Calculated properties

YGe3 (space group Cmcm) by r2SCAN → s11(0 K) 8.82 1/TPa, s22(0 K) 7.75 1/TPa, s33(0 K) 7.40 1/TPa, s12(0 K) -1.86 1/TPa, s13(0 K) -2.21 1/TPa, s23(0 K) -1.58 1/TPa
CdIn4P4Se (space group R3m, #160) by r2SCAN+rVV10 and r2SCAN → frequency of the most intense Raman mode 301 cm-1, percent area of the most intense Raman band 29, scattering efficiency of the strongest Raman line 720 ×10⁻⁹ per cm per sr, total Raman scattering efficiency 2500 ×10⁻⁹ per cm per sr, average electronic contribution to the dielectric constant 9.11
Ruddlesden-Popper Sr3Mn2O7, at a temperature of 600 K by r2SCAN+U → a-axis lattice thermal conductivity of a single 100 nm grain 4.2 W m⁻¹ K⁻¹, single-grain lattice thermal conductivity κl (b axis, 100 nm grain) 4.2 W m⁻¹ K⁻¹, lattice contribution to the thermal conductivity along c within one grain of size 100 nm 1.9 W m⁻¹ K⁻¹
ScSbSe3 (space group R3m) by r2SCAN+rVV10 → calculated minimum direct energy gap 1.10 eV, calculated band gap in the presence of spin-orbit coupling 0.83 eV
NaScCl4 (space group Pbcn), electrons by HSE06 + SOC (remark: The electrons are so heavy that they may hop rather than move in bands, which the calculation assumes) → thermopower S with 1e+18 carriers/cm³ at 900 K -824 μV K⁻¹, thermopower S with 1e+19 carriers/cm³ at 900 K -626 μV K⁻¹, thermopower S with 1e+20 carriers/cm³ at 900 K -427 μV K⁻¹, thermopower S with 1e+21 carriers/cm³ at 900 K -227 μV K⁻¹
WTeO6 (space group R-3, #148), mobile electrons by HSE06 + SOC → thermopower S with 1e+18 carriers/cm³ at 900 K -665 μV K⁻¹, thermopower S with 1e+19 carriers/cm³ at 900 K -467 μV K⁻¹, thermopower S with 1e+20 carriers/cm³ at 900 K -272 μV K⁻¹, thermopower S with 1e+21 carriers/cm³ at 900 K -107 μV K⁻¹
RbScS2 (space group R-3m), at 300 K by r2SCAN → phonon thermal conductivity along the a axis 5.1 W m⁻¹ K⁻¹, κph ∥ b 5.1 W m⁻¹ K⁻¹, lattice thermal conductivity along the c axis 3.7 W m⁻¹ K⁻¹
Cd3Se2S (space group Cc, #9) by r2SCAN+rVV10 → high-frequency edge of the phonon DOS 287 cm-1, highest LO phonon frequency at Γ 287 cm-1, arithmetic mean of the phonon frequencies 141 cm-1, equivalent Debye temperature for the first phonon frequency moment 270 K, maximum phonon gap width Δω_max 55 cm-1, zero-point vibrational energy (ZPVE) 26.2 meV atom⁻¹
CuAu-ordered GaAlN2 (space group P-4m2), at 600 K by r2SCAN → a-axis lattice thermal conductivity of a single 100 nm grain 34 W m⁻¹ K⁻¹, single-grain lattice thermal conductivity κl (b axis, 100 nm grain) 34 W m⁻¹ K⁻¹, lattice contribution to the thermal conductivity along c within one grain of size 100 nm 19 W m⁻¹ K⁻¹
Cu2ZnGeTe4 (space group I-42m, #121) by r2SCAN+rVV10 (remark: may be too low, without LO-TO splitting) → high-frequency edge of the phonon DOS 233 cm-1
ScGeSe (space group P4/nmm, #129) by r2SCAN → a-axis resistivity at 300 K 17 μΩ·cm, electrical resistivity along the c axis at 300 K 290 μΩ·cm
ordered W0.25Mo0.75Se0.5S1.5 (space group P3m1, #156) by r2SCAN and r2SCAN+rVV10 → ωLO,max 468 cm-1
schafarzikite-type ZnSb2O4 by HSE06 → optical dielectric constant 4.27, refractive index 2.07, birefringence 0.075, below-bandgap Fresnel reflectance 0.121, electronic polarizability 13.6 Å³ per formula unit
Ni2(O3)(SO4) (space group Pmn21, #31) by r2SCAN+U and HSE06 → static dielectric constant κ 7.6
BaCuInSe3 (space group Cmcm, #63) by r2SCAN+rVV10 → arithmetic mean of the phonon frequencies 113 cm-1, equivalent Debye temperature for the first phonon frequency moment 216 K, maximum phonon gap width Δω_max 0 cm-1, zero-point vibrational energy (ZPVE) 20.9 meV atom⁻¹, mass-specific isochoric heat capacity at 298 K 0.263 J/g·K
tetragonal Ru2Si3, mobile electrons by r2SCAN + SOC (remark: The undoped crystal's own electrons and holes change the coefficient by 10 μV/K or more up to 10¹⁸ per cm³ at 600 K and up to 10¹⁹ at 900 K, and the second set's often at heavier doping and lower temperature too. Those values, of which some even have their sign reversed, hang on the gap, and on giving electrons and holes the same relaxation time. HSE06 gives these bands a gap of 0.87 eV) → peak τ-scaled power factor σS²/τ at 300 K 12 ×10¹⁰ W/(m K² s), peak τ-scaled power factor σS²/τ at 600 K 29 ×10¹⁰ W/(m K² s), peak τ-scaled power factor σS²/τ at 900 K 42 ×10¹⁰ W/(m K² s)
spinel CdAl2S4 (space group Fd-3m, #227), mobile electrons by HSE06 + SOC → thermopower S with 1e+18 carriers/cm³ at 300 K -469 μV K⁻¹, thermopower S with 1e+19 carriers/cm³ at 300 K -278 μV K⁻¹, thermopower S with 1e+20 carriers/cm³ at 300 K -117 μV K⁻¹, thermopower S with 1e+21 carriers/cm³ at 300 K -34 μV K⁻¹
Ti3AlC4 (space group Pm-3m, #221) by r2SCAN (remark: without LO-TO splitting) → top zone-centre optical mode 613 cm-1
ErNiGa2 (space group Cmcm, #63) by r2SCAN → first moment of the normalized erbium partial phonon density of states 104 cm-1, first moment of the normalized nickel partial phonon density of states 178 cm-1, first moment of the normalized gallium partial phonon density of states 158 cm-1
Y2Cu2O2TeSe (space group P4mm) by r2SCAN → frequency of the most intense Raman mode 61 cm-1, percent area of the most intense Raman band 36, scattering efficiency of the strongest Raman line 790 ×10⁻⁹ per cm per sr, total Raman scattering efficiency 2200 ×10⁻⁹ per cm per sr, average electronic contribution to the dielectric constant 7.51
HfS2 (space group R-3m, #166), at a temperature of 300 K by r2SCAN+rVV10 → cubic-to-harmonic force ratio in percent at classical thermal displacements 17, percentage contribution of four-phonon processes to the scattering of heat-carrying phonons 7, coherences' conductivity κC as a percentage of total lattice thermal conductivity 1
KBeP3O9 (space group P212121, #19) by r2SCAN → vibrational Helmholtz energy A_vib at 50 K 100 meV atom⁻¹, vibrational Helmholtz energy A_vib at 100 K 99 meV atom⁻¹, vibrational Helmholtz energy A_vib at 200 K 91 meV atom⁻¹, vibrational Helmholtz energy A_vib at 298 K 77 meV atom⁻¹, vibrational Helmholtz energy A_vib at 600 K 5 meV atom⁻¹, vibrational Helmholtz energy A_vib at 1000 K -141 meV atom⁻¹
Ba2YCu5S6 (space group C2/m) by r2SCAN → mean on-site interatomic force constant (IFC) for Ba 68 N/m, mean on-site interatomic force constant (IFC) for Y 128 N/m, mean on-site interatomic force constant (IFC) for Cu 69 N/m, mean on-site interatomic force constant (IFC) for S 113 N/m
ordered SrTe0.2Se0.8 (space group I4/m, #87) by r2SCAN+rVV10 → high-frequency edge of the phonon DOS 200 cm-1, highest LO phonon frequency at Γ 200 cm-1, arithmetic mean of the phonon frequencies 115 cm-1, equivalent Debye temperature for the first phonon frequency moment 220 K, maximum phonon gap width Δω_max 0 cm-1, zero-point vibrational energy (ZPVE) 21.3 meV atom⁻¹
Ag2CdSiTe2Se2 (space group Fmm2, #42) by r2SCAN + SOC (remark: The undoped crystal's own electrons and holes change the coefficient by 10 μV/K or more up to 10¹⁸ per cm³ at 600 K and up to 10¹⁹ at 900 K, and the second set's often at heavier doping and lower temperature too. Those values, of which some even have their sign reversed, hang on the gap, and on giving electrons and holes the same relaxation time. r2SCAN usually makes a gap too narrow. HSE06 gives these bands a gap of 0.91 eV) → 300 K conductivity-to-relaxation-time ratio (undoped) 0.00024 ×10¹⁸ per Ω m s, 600 K conductivity-to-relaxation-time ratio (undoped) 0.055 ×10¹⁸ per Ω m s, 900 K conductivity-to-relaxation-time ratio (undoped) 0.42 ×10¹⁸ per Ω m s
ZrO2 (space group P42/nmc) by r2SCAN → thermal pressure coefficient along the a axis at 300 K 6.2 MPa/K, compressive thermal stress along b per unit temperature rise in a fixed cell at 300 K 6.2 MPa/K, thermal pressure coefficient along the c axis at 300 K 5.1 MPa/K
ordered Hg0.5Cd0.5Se0.5S0.5 (space group R3m, #160), mobile electrons by HSE06 + SOC → thermopower S with 1e+18 carriers/cm³ at 600 K -262 μV K⁻¹, thermopower S with 1e+19 carriers/cm³ at 600 K -106 μV K⁻¹
ordered Ba0.5Ca0.5SO4 (space group P-3m1, #164), mobile electrons by HSE06 + SOC → thermopower S with 1e+18 carriers/cm³ at 600 K -527 μV K⁻¹, thermopower S with 1e+19 carriers/cm³ at 600 K -330 μV K⁻¹, thermopower S with 1e+20 carriers/cm³ at 600 K -149 μV K⁻¹
ZnAl2SeS3 (space group P1, #1) by HSE06 → optical dielectric constant 4.85, refractive index 2.20, birefringence 0.016, below-bandgap Fresnel reflectance 0.141, electronic polarizability 20.4 Å³ per formula unit
Tl3NbS4 (space group I-43m, #217) by r2SCAN+rVV10 → formation energy per atom -0.77 eV per atom
3C-SiC (space group F-43m, #216) by r2SCAN → r2SCAN band gap at 300 K 1.51 eV; vs expt.: band gap = 2.3 eV (β (cubic, 3C))
low-cristobalite AlPO4 (space group C2221, #20) by r2SCAN → elastic constant C11 41.4 GPa, elastic constant C12 4.7 GPa, elastic constant C13 -4.9 GPa, elastic constant C22 41.9 GPa, elastic constant C23 -4.8 GPa, elastic constant C33 36.5 GPa